r²SCAN+rVV10 on rescaled r²SCAN geometries run on Mo₃Si [Pm3̄n], one Cl atom captured by the Mo monovacancy (remark: not checked against measurements) finished: common logarithm of the vacancy content per matrix atom that puts half of the Cl in Cl–vacancy complexes at 100 °C = -81.5, common logarithm of the vacancy content per matrix atom that puts half of the Cl in Cl–vacancy complexes at 400 °C = -45.4, common logarithm of the vacancy content per matrix atom that puts half of the Cl in Cl–vacancy complexes at 800 °C = -28.7
PBEsol on rescaled r²SCAN geometries run on Mo₂C [Pbcn], one Cl atom captured by the Mo monovacancy (remark: not checked against measurements; the lowest interstitial has a host atom off its site, which may take a high barrier to reach; in the undisturbed crystal it would dissolve less, bind to vacancies more strongly and perhaps move faster) finished: common logarithm of the vacancy content per matrix atom that puts half of the Cl in Cl–vacancy complexes at 100 °C = -55.6, common logarithm of the vacancy content per matrix atom that puts half of the Cl in Cl–vacancy complexes at 400 °C = -30.9, common logarithm of the vacancy content per matrix atom that puts half of the Cl in Cl–vacancy complexes at 800 °C = -19.5
r²SCAN+rVV10 on rescaled r²SCAN geometries run on Nb [Im3̄m], vacancy-trapped chlorine (remark: not checked against measurements) finished: common logarithm of the vacancy content per matrix atom that puts half of the Cl in Cl–vacancy complexes at 100 °C = -37.6, common logarithm of the vacancy content per matrix atom that puts half of the Cl in Cl–vacancy complexes at 400 °C = -21.3, common logarithm of the vacancy content per matrix atom that puts half of the Cl in Cl–vacancy complexes at 800 °C = -13.8
RPBE on rescaled r²SCAN geometries run on Hf [P6₃/mmc], vacancy-trapped chlorine (remark: not checked against measurements) finished: common logarithm of the vacancy content per matrix atom that puts half of the Cl in Cl–vacancy complexes at 100 °C = -16.8, common logarithm of the vacancy content per matrix atom that puts half of the Cl in Cl–vacancy complexes at 400 °C = -9.8, common logarithm of the vacancy content per matrix atom that puts half of the Cl in Cl–vacancy complexes at 800 °C = -6.6
RPBE on rescaled r²SCAN geometries run on NbN [P6̄m2], one Cl atom captured by the N monovacancy (remark: not checked against measurements; the small cell strains the interstitial, raising its energy) finished: common logarithm of the vacancy content per matrix atom that puts half of the Cl in Cl–vacancy complexes at 100 °C = -101.5, common logarithm of the vacancy content per matrix atom that puts half of the Cl in Cl–vacancy complexes at 400 °C = -56.0, common logarithm of the vacancy content per matrix atom that puts half of the Cl in Cl–vacancy complexes at 800 °C = -35.0
r2SCAN run on IrO₂ [P4₂/mnm], one Cl atom captured by the O monovacancy (remark: not checked against measurements) finished: common logarithm of the vacancy content per matrix atom that puts half of the Cl in Cl–vacancy complexes at 100 °C = -89.9, common logarithm of the vacancy content per matrix atom that puts half of the Cl in Cl–vacancy complexes at 400 °C = -49.6, common logarithm of the vacancy content per matrix atom that puts half of the Cl in Cl–vacancy complexes at 800 °C = -30.9
r²SCAN+rVV10 on rescaled r²SCAN geometries run on Ti₂AlN [P6₃/mmc], one Cl atom captured by the N monovacancy (remark: not checked against measurements) finished: common logarithm of the vacancy content per matrix atom that puts half of the Cl in Cl–vacancy complexes at 100 °C = -34.1, common logarithm of the vacancy content per matrix atom that puts half of the Cl in Cl–vacancy complexes at 400 °C = -19.0, common logarithm of the vacancy content per matrix atom that puts half of the Cl in Cl–vacancy complexes at 800 °C = -12.0